When VIr7 (No. 187) is calculated with r²SCAN, the bulk modulus is 362 GPa.
We ran GGA-PBEsol on IrNi5 (No. 189) (under biaxial strain of +0.75% in the (0001) plane) and found that its net moment is 0.66 μB/atom.